| formula | system | theory | remark | result |
|---|---|---|---|---|
| SiH2(NEt2)2 adsorbed on a free sheet of graphene | 0.77 intact molecules per nm² | rev-vdW-DF2//r²SCAN+rVV10 | not checked against measurements | adsorption energy, negative when adsorption is favourable -0.63 eV |
| atomic Cl adsorbed on amorphous Al2O3 with 7.2 OH per nm² | coverage 0.90 per nm² | r²SCAN+rVV10 | not checked against measurements; one small patch, and a learned potential made the glass; the surface is metastable, as it has a lower form; a bond of the surface opens | adsorption energy, negative when adsorption is favourable -1.15 eV; adsorption energy referenced to half a gas-phase Cl₂ molecule 0.16 eV |
| CO₂* on O-precovered Rh(111), 9.9 O nm⁻² | in-plane cell area 1.01 nm² | optB88-vdW//rev-vdW-DF2 | the same calculation in rev-vdW-DF2 missed its lab check on clean surfaces; the search may have missed a lower arrangement of the layer | surface binding energy of the adsorbate, E_b (negative if bound) -0.29 eV; ΔΔE_ads vs. clean surface (positive = weaker binding) -0.06 eV |
| SiH₃Cl/TiSi₂(021) adsorption system (C49 phase, Si outermost layer, axes ordered a < c < b) | - | r²SCAN+rVV10//rev-vdW-DF2 | the same calculation in rev-vdW-DF2 missed its lab check | surface binding energy of the adsorbate, E_b (negative if bound) -0.40 eV; ΔE_f (vs. SiH₄(g), HCl(g), H₂(g)) -1.19 eV |
| Zn(C₂H₅)(hfac) on Cu(111) | hfac: hexafluoroacetylacetonate | RPBE//rev-vdW-DF2 | the same calculation in rev-vdW-DF2 missed its lab check | surface binding energy of the adsorbate, E_b (negative if bound) 0.45 eV; ΔE_f (vs. Zn(s), CH₄(g), H₂O(g), HF(g), H₂(g)) 13.30 eV |
| CHF₃/NH-terminated TiN(111), NH filling the next N layer | 1.08 intact molecules per nm² | rev-vdW-DF2 | not checked against measurements; an idealized termination | adsorption energy, negative when adsorption is favourable -0.25 eV |
| HF adsorbed on bare β-Mo2N(001) | coverage 0.69 per nm², intact | r²SCAN+rVV10 | this method missed its lab check; the surface is metastable, as it has a lower form | adsorption energy, negative when adsorption is favourable -0.54 eV |
| MoBr₃* on O-precovered Mo(110), 8.0 O nm⁻² | in-plane cell area 1.12 nm² | rev-vdW-DF2 | this method missed its lab check on clean surfaces; the layer rearranges into a higher form than its reference, and a lower one may exist | surface binding energy of the adsorbate, E_b (negative if bound) -4.65 eV |
| Al(acac)Cl₂ adspecies on the (111) surface of Al/Sc-terminated Al₃Sc | acac: acetylacetonate | r²SCAN+rVV10//rev-vdW-DF2 | the same calculation in rev-vdW-DF2 missed its lab check | surface binding energy of the adsorbate, E_b (negative if bound) -1.92 eV; ΔE_f (vs. Al(s), CH₄(g), H₂O(g), HCl(g), H₂(g)) -0.35 eV |
| SiH₂Cl₂ on Ni/Si-terminated NiSi(111) with preadsorbed acac (1.9 nm⁻²) | 1.54 nm² cell, acac: acetylacetonate | r²SCAN+rVV10//rev-vdW-DF2 | the same calculation in rev-vdW-DF2 missed its lab check on clean surfaces | surface binding energy of the adsorbate, E_b (negative if bound) -0.65 eV |
| HF adsorbed on fluorinated β-Ga2O3(010), with 2.9 terminal F and 8.7 bridging F per nm² | coverage 0.73 per nm², intact | RPA@PBEsol//r²SCAN+rVV10 | not checked against measurements; the surface is metastable, as it has a lower form | adsorption energy, negative when adsorption is favourable -1.11 eV |
| TMGa/Ta(110) (clean surface) | 0.81 intact molecules per nm² | r²SCAN+rVV10 | this method missed its lab check; at best metastable, as a reacted form is lower in r2SCAN+rVV10 | adsorption energy, negative when adsorption is favourable -2.16 eV |
| adsorbed SnCl₄ on β-Si₃N₄(0001) with surface densities of 6.0 nm⁻² NH₂ and 6.0 nm⁻² NH | 0.67 intact molecules per nm² | r²SCAN+rVV10 | not checked against measurements | adsorption energy, negative when adsorption is favourable -1.17 eV |
| C₂H₆ adsorbate on a clean bixbyite In₂O₃(111) slab | 0.56 intact molecules per nm² | rev-vdW-DF2//r²SCAN+rVV10 | - | adsorption energy, negative when adsorption is favourable -0.30 eV |
| GeBr4 adsorbed on α-cristobalite SiO2(101) with 4.9 single silanols per nm² | coverage 0.61 per nm², intact | HSE06-D3//r²SCAN+rVV10 | the same calculation in r2SCAN+rVV10 missed its lab check | adsorption energy, negative when adsorption is favourable -0.68 eV |
| Al/Ir-terminated IrAl(110) with adsorbed HI | - | r²SCAN+rVV10//rev-vdW-DF2 | the same calculation in rev-vdW-DF2 missed its lab check | surface binding energy of the adsorbate, E_b (negative if bound) -0.76 eV |